crystal	space group	system	theory	remark	result
MnS4Ti	P2/m	-	r²SCAN	-	D(E) averaged from about 0.4 eV below to about 0.4 eV above E_F 0.168 states/eV per atom; spin polarisation in the vicinity of the Fermi level 35.14 %; largest on-site spin moment 3.051 μ_B
BiSbSeTe2	Cm	sheet, 2 ML	rVV10	doubtful	ionization potential 5.15 eV
ordered In0.6Ga0.4P0.4Sb0.6	R3m	(11-20) slab, slab thickness = 8.6 Å	GGA-PBEsol	-	electron affinity 3.98 eV
AuIn3Sr2	Cm	(010) slab, slab thickness = 7.3 Å	HSE12	-	D(E) averaged from about 0.2 eV below to about 0.2 eV above E_F 0.564 states/eV per atom
stannite Cu2S4SnZn	-	vanadium replacing Cu, site fraction 1/8	HSE	doubtful: the moment doesn't fit the electron count, so bands are partly filled on this k-mesh	computed largest spacing between adjacent energy levels near the Fermi level 0.230 eV; computed gap between the highest occupied and lowest unoccupied levels 0.000 eV; total magnetic moment per cell 2.999 μ_B; largest on-site spin moment 2.487 μ_B
ordered In0.5Al0.5As0.5Sb0.5	R3m	neutral In vacancy defect (next to 1 As and 3 Sb), 32 atoms per supercell	HSE03	doubtful	total magnetic moment per cell 0.247 μ_B; largest on-site spin moment 0.043 μ_B
FeRuSi2Y2	P-4m2	Ga replacing Si, site fraction 1/8	TM	-	D(E) averaged from about 0.4 eV below to about 0.4 eV above E_F 0.762 states/eV per atom
Ga2PtRu	P4/mmm	neutral Pt vacancy defect, 32 atoms per supercell	GGA-PBEsol	-	D(E) averaged from about 0.4 eV below to about 0.4 eV above E_F 0.339 states/eV per atom
Au5CuSn6	P-31m	(10-10) slab, slab thickness = 12.9 Å	optPBE-vdW	-	computed energy band gap 0.00 eV
Ba3Cr2S6	R-3c	neutral Ba interstitial, 44 atoms per supercell	AM05	not the ground state	total magnetic moment per cell 26 μ_B; largest on-site spin moment 3.747 μ_B
Ti4Pt3NiGe4	Amm2	neutral Ge vacancy (next to 4 Pt), 24-atom cell, from the pure elements	AM05	doubtful: it includes the strain energy of another functional's geometry	ΔE_f 3.89 eV
Hf2IrSi2	-	(100) film, thickness ≈ 8 Å, indices referred to the ordered cell, Co substituted for the outermost Ir	vdW-DF2	-	D(E) averaged from about 0.2 eV below to about 0.2 eV above E_F 0.862 states/eV per atom; largest on-site spin moment 0.003 μ_B
NbNiSi	P4/nmm	(100) slab, slab thickness = 8.8 Å	HSE	-	computed energy band gap 0.00 eV
F8Zn2Zr	C2/m	(001) slab, slab thickness = 8.5 Å	SCAN+rVV10	doubtful: it includes the strain energy of another functional's geometry	surface energy γ 0.28 J/m2
Br6SnZr	R-3	(11-20) slab, slab thickness = 10.2 Å	PET-OMat-S (machine-learned potential)	-	surface energy γ 0.09 J/m2
Te6Zr5	P-3m1	La replacing Zr (site 1 of 4), site fraction 1/15	GGA-PBEsol	-	D(E) averaged from about 0.4 eV below to about 0.4 eV above E_F 0.624 states/eV per atom
AgCuS6	P-1	neutral S vacancy defect (next to 2 Cu and 1 S), 32-atom cell, μ_i = μ_i(pure element)	rVV10	-	ΔE_f 0.65 eV
ordered Ba0.5Ca0.5	P4/nmm	(100) slab, slab thickness = 9.3 Å	HSE12s	-	computed energy band gap 0.00 eV
Ta3As	I-4	(110) surface, 14.5 Å film	r2SCAN+SOC	-	work function φ 3.71 eV
Ag6InSr2	P-3m1	-	PET-MAD-S 1.6 (machine-learned potential)	-	compression modulus 54 GPa
La2InGe	Amm2	-	HISS	-	computed energy band gap 0.00 eV
Fe6Ga	R-3m	-	r2SCAN+rVV10	-	computed energy band gap 0.00 eV
Pt5S4Se5Te	P3m1	neutral S-on-Se antisite (site 4 of 5), 45-atom cell	r2SCAN+D3(BJ)	-	computed gap between the highest occupied and lowest unoccupied levels 0.000 eV
ordered Hf0.5Ti0.5S2	C2/m	-	HSE06+D3	-	lattice parameter along the a axis 13.30 Å; unit cell dimension b 3.509 Å; c 6.074 Å; density 4.666 g/cm3; mean nearest-neighbour distance 2.442 Å; lattice angle β of the conventional cell 117.0 °